Calculated properties

Task: estimate the hybrid DFT (HSE06) result for a Mg-for-In substitution next to an In-site vacancy in bixbyite In2O3 (charge -1, spin 1/2, on the In site with 6 O at a mean 2.18 Å and the In site with 6 O at a mean 2.19 Å, about C1 symmetry, nucleus: In with 6 O at 2.11 to 2.47 Å, 2.47 Å from the atom with the most spin) (remark: the isotropic part lacks core polarization).
Answer: isotropic part of the ¹¹⁵In hyperfine interaction -36.9 MHz and ¹¹⁵In anisotropic HF coupling A_aniso (A∥ = A_iso + 2A_aniso) -0.42 MHz

Task: estimate the hybrid DFT (HSE06) result for a Fe-for-Ga substitution in ZnGaInO4 in P2/m, #10 (Ga and Zn ordered in rows, charge +1, spin 2, about Cs symmetry, nucleus: In with 6 O at 2.13 to 2.33 Å, 3.66 Å from the atom with the most spin, mean of 2 alike) (remark: the isotropic part lacks core polarization).
Answer: isotropic part of the ¹¹⁵In hyperfine interaction 5.21 MHz and ¹¹⁵In anisotropic HF coupling A_aniso (A∥ = A_iso + 2A_aniso) 0.73 MHz